Within r2SCAN, a niobium dopant on a hafnium site in monoclinic HfO₂ (charge +1) is found to have an atoms-in-molecules (AIM) charge of one oxygen atom 1.9 Å from the defect's center of -1.22 e, an atoms-in-molecules (AIM) charge of one oxygen atom 2.0 Å from the defect's center of -1.23 e, a q_Bader(O) at 2.1 Å from the defect centre (mean of 2 atoms, lower-valued of 2 distinct sets there) of -1.31 e, a partial charge q from Bader analysis of one O atom 2.1 Å away from the defect center, the higher in signed value of 2 types there of -1.25 e, an average Bader charge of 2 O atoms 2.2 Å from the defect center of -1.33 e and an atoms-in-molecules (AIM) charge of one hafnium atom 3.3 Å from the defect's center of 2.65 e.

Within B2GP-PLYP-D3(BJ)//ωB97X-D3(BJ), the gas-phase ion-pair dissociation e⁻ + MgClI → MgI⁺ + Cl⁻ + e⁻ (remark: not checked against measurements) is found to have a thermochemical threshold at 0 K of 8.54 eV.

Si-doped SnO₂ (P42/mnm, 2.08% of Sn sites substituted, 5.7×10²⁰ cm⁻³) (periodic array of neutral dopants, at the undoped r2SCAN lattice) was studied in r2SCAN (remark: not checked against measurements), where its direction-averaged linear strain of the lattice at zero stress equals -0.267 %, its (c − c₀)/c₀ expected on cell optimisation equals -0.342 %, its in-plane lattice strain (⊥ c) on relaxing the cell equals -0.229 %, its (Δa/a)/N_dopant equals -4.64 Å^3 and its calculated energy gap change attributable purely to doping-induced lattice strain equals 0.096 eV.

The reaction Ru(chd)(CO)3 → Ru(chd)(CO)2* + CO (Ru(chd)(CO)3 = tricarbonyl(1,3-cyclohexadiene)ruthenium) on AlN(0001), with NH2 on three in four of the top Al atoms and NH3 on the rest (1.00 nm² cell, gas at 10 Pa) was studied in transition-state theory on rev-vdW-DF2//r²SCAN+rVV10 (remark: this method missed its lab check on sticking probabilities; the polar slab has an unscreened field), where its Arrhenius activation energy of the surface reaction starting from the adsorbed state at 250 °C equals 2.11 eV, its log10 of the forward rate constant from the adsorbed state (s⁻¹) at 250 °C equals -6.8, its log10 of the backward rate constant (s⁻¹) at 250 °C equals 11.9 and its log10 of the reaction probability per surface collision at 250 °C equals -20.7.

the gas-phase reaction [BeEt2]2 → 2 BeEt2 was studied in a collision-limit estimate on r²SCAN-D4//PBE0-D3(BJ) (remark: not checked against measurements), where its log10 of an upper bound on the high-pressure rate constant in s⁻¹ at 200 °C equals 8.0, its log10 of an upper bound on the high-pressure rate constant in s⁻¹ at 300 °C equals 10.1 and its log10 of an upper bound on the high-pressure rate constant in s⁻¹ at 400 °C equals 11.5.

the Ru monomer on Cu(111) with a quarter of the first-layer atoms replaced by Ga was studied in r²SCAN+rVV10 (remark: the added element's arrangement is assumed), where its d(ad–Cu), shortest, most stable site equals 2.40 angstrom, its adatom z coordinate at its ground-state site, with the clean surface's topmost atom at z = 0 equals 1.68 angstrom, its Bader charge at the most stable site equals 0.00 e and its adatom spin moment magnitude (Hirshfeld) at the preferred adsorption site equals 2.30 μ_B.

Rh(CH₂CHCH₂)(CO)₂ + SiH₄ → Rh(SiH₃)(CO)₂ + CH₃CHCH₂ (silylation, gas phase) was studied in transition-state theory with Eckart tunneling on CCSD(T)//ωB97X-D3(BJ) (remark: not checked against measurements; its basis overbinds saddles with such heavy atoms, so the barrier is probably too low), where its log10 of the high-pressure-limit rate constant (cm³ molecule⁻¹ s⁻¹) at 100 °C equals -20.1, its log10 of the high-pressure-limit rate constant (cm³ molecule⁻¹ s⁻¹) at 200 °C equals -18.6, its log10 of the high-pressure-limit rate constant (cm³ molecule⁻¹ s⁻¹) at 300 °C equals -17.6 and its log10 of the high-pressure-limit rate constant (cm³ molecule⁻¹ s⁻¹) at 400 °C equals -16.9.

A full inhibitor layer of chlorotrimethylsilane (bound by SiMe3Cl + H* → SiC3H9* + HCl) on amorphous Al₂O₃ with 7.2 OH/nm² (1.11 nm² cell, 2.7 molecules per nm²) was studied in r²SCAN+rVV10 (remark: this method missed its lab check on layers' densities and losses; one patch of a glass that a learned potential made; the slab has a lower form), where its mean reaction energy, ΔE_rxn, per molecule equals -0.36 eV and its ΔE for re-adding the most weakly bound molecule to the layer equals -0.30 eV.

Within ωB97X-D3(BJ), gaseous CoOI2⁺ (quintet, rearranged, cation of: diiodooxocobalt) is found to have a Hirshfeld atomic charge of Co of 0.65 e, a Hirshfeld atomic charge of O of -0.29 e, a minimum Hirshfeld charge on a single I atom of 0.14 e, a maximum Hirshfeld partial charge among the I atoms of 0.50 e, a Hirshfeld Nα − Nβ for the Co atom of 2.65 and a Hirshfeld Nα − Nβ for the O atom of 0.25.

Within rev-vdW-DF2, H₂ adsorbed on the clean Si-Co-Si-terminated CoSi₂(111) surface (coverage 0.91 per nm², reacted: split into 2 × H (on Co and Si), 1 H-H bond opened) (remark: not checked against measurements; other products may be lower) is found to have an energy of reactive adsorption from the gas phase, negative for exothermic adsorption of -0.55 eV.

Within LAK on r²SCAN geometries, an O atom (neighbours Ga at 1.78 Å (which has 4 O), Zn at 1.94 Å (4 O), Zn at 2.00 Å (3 O); 2.73 Å from the defect) at an O vacancy holding one H (charge +1; as H on metal; the missing O was bonded to 1 In, 1 Ga and 2 Zn; nearest metals Zn at 1.6 Å, In at 2.2 Å, Zn at 2.6 Å, Ga at 3.1 Å and In at 3.4 Å) in a-InGaZnO₄ obtained at a quenching rate of 270 K ps⁻¹ (remark: such values missed their lab check; a learned potential made the glass; includes a lasting rearrangement of the glass) is found to have a NQCC C_Q for ¹⁷O of 4.12 MHz and a η (EFG) of 0.62.

Within RPBE ΔSCF on r²SCAN+rVV10 geometries, a surface Mo atom (bonded to 10 Mo, and to F and N of the adsorbate; 0.1 Å above the adsorbate-free surface's top heavy atom) beside reacted NF3 (split into N (on Mo) and 3 × F (on Mo)) on clean Mo(110) (coverage 0.89 per nm²) (remark: its lab check passed, but had no case like this; other products may be lower) is found to have a Mo 3d5/2 BE (vs. EF, one-point calibration to experiment) of 227.96 eV and a Mo 3d5/2 core-level shift with respect to the substrate line of 0.07 eV.

the Ir(CH₂CHCH₂)₃* fragmentation step giving Ir(CH₂CHCH₂)₂* + CH₂CHCH₂* on an IrAl(110) slab with an Al/Ir mixed termination was studied in harmonic transition-state theory on r²SCAN+rVV10//rev-vdW-DF2 (remark: the same calculation in rev-vdW-DF2 missed its lab check on barriers; only an estimate, as no saddle converged), where its decadic logarithm of the forward rate coefficient in s⁻¹ at 200 °C equals 6.5, its decadic logarithm of the forward rate coefficient in s⁻¹ at 300 °C equals 7.8, its decadic logarithm of the forward rate coefficient in s⁻¹ at 400 °C equals 8.8 and its base-10 logarithm of the reactive sticking coefficient at 300 °C equals -2.1.

Within DD-PBE0 on HSE06 geometries, interstitial Nb in diamond cubic Si (Fd-3m) (charge 0, spin 1/2, about C3v symmetry, nucleus: Si with 4 Si at 2.32 to 2.48 Å and 1 Nb at 2.46 Å, 2.46 Å from the atom with the most spin, mean of 3 alike) (remark: sensitive to the k-mesh; rough, as it's sensitive to the k-mesh; the isotropic part lacks core polarization) is found to have a Fermi-contact hyperfine coupling a for silicon-29 of 6.49 MHz and an anisotropic part b of the silicon-29 hyperfine interaction (where A∥ = a + 2b) of -0.68 MHz.

Within r2SCAN, O at an interstitial site in a-Ga₂O₃ (charge -2, as an oxide ion, with O bonded to Ga at 1.97 Å, Ga at 1.98 Å, Ga at 2.01 Å, Ga at 2.08 Å) (remark: a learned potential made the glass) is found to have a highest harmonic frequency from a partial Hessian of the defect atoms only of 572 cm-1 and a Bader effective charge of that O of -1.34 e.

A C atom (bonded to 3 H and N; C-N 1.48 Å; one of 5 alike) of intact adsorbed Al(NMe2)3 on bare NiAl(110) (coverage 1.08 per nm²) was studied in RPBE ΔSCF on r²SCAN+rVV10 geometries (remark: not checked against measurements), where its core-level C 1s binding-energy shift (relative to C bonded to 3 H and N in gaseous Al(NMe2)3, after adding the adsorbate-free surface's work function) equals -0.97 eV.

the gas-phase silylation Ti(N(CH3)2)3Cp + SiH4 → Ti(N(CH3)2)2(SiH3)Cp + HN(CH3)2 was studied in r²SCAN-D4//ωB97X-D3(BJ) (remark: not checked against measurements), where its ΔH‡ (298 K, singlet path, vs. separated reactants) equals 114.9 kJ mol⁻¹.

Within r2SCAN, V_O + 2 H near the a-SiO₂/a-InGaZnO₄ interface (2.2 Å into the amorphous InGaZnO4 from interface 1) (remark: one site in one model; one charge is only metastable; the passivant doesn't stay bonded at the defect; includes a wider rearrangement of the stack; an unsure charge correction; the same calculation in HSE06 missed its lab check) is found to have a (+4/+3) charge transition level above the a-InGaZnO₄ VBM of 3.04 eV.

Within DD-PBE0 on HSE06 geometries, an indium vacancy defect in ZB InP (charge -1, spin 1, about C2v symmetry, nucleus: P with 3 In at 2.52 to 2.53 Å, 3.99 Å from the atom with the most spin, mean of 2 alike) (remark: a lower, rearranged state exists; the ground state is unsure) is found to have a site spin magnetisation (Voronoi-cell integration) of 0.064 electrons.

An inhibitor layer of bis(dimethylamino)dimethylsilane (bound by SiMe2(NMe2)2 + H* → SiC4H12N* + C2H7N) on Cu2O(100) with 5.6 bridging OH per nm² (a model of copper's native oxide) (1.43 nm² cell) was studied in HSE06-D3(BJ)//r²SCAN+rVV10 (remark: r2SCAN+rVV10 missed its lab check on layers' densities and losses), where its maximum coverage before sites run out or added molecules gain over 0.5 eV less than the first equals 1.4 molecules per nm².

gaseous Si(OSiH3)3 was studied in ωB97X-D3(BJ), where its permanent dipole moment equals 0.33 D.

Within optB88-vdW//rev-vdW-DF2, the HBr_ads → Br_ads + H_ads step on Si-terminated TiSi₂(111) with the C54 structure (remark: the same calculation in rev-vdW-DF2 missed its lab check; the saddle is mainly another motion than the bond's breaking) is found to have an Ea from the adsorbed reactant of 0.01 eV and an apparent activation energy relative to the gas-phase reactant of -0.29 eV.

Within r²SCAN+rVV10//rev-vdW-DF2, the reaction Co(iPr-dad)* → Co(CH3CH(CH3)NCHCNCH(CH3)CH3)* + H* on Co/Si-terminated CoSi(100) (iPr-dad: 1,4-diisopropyl-1,4-diazabutadiene) (remark: this method puts whole depositions too far uphill; the energy of spin polarization is rev-vdW-DF2's; the slab's lower magnetic state isn't used) is found to have a reaction energy with each species adsorbed separately of -0.21 eV.

An O atom (bonded to 1 In, 1 Ga and 1 Zn at 1.80 to 2.14 Å) in amorphous 1:3:6 indium-gallium-zinc oxide (defect-free, quenched sample 2) was studied in r²SCAN with semicore states (remark: such values missed their lab check; a learned potential made the glass), where its NQCC C_Q for ¹⁷O equals 5.23 MHz.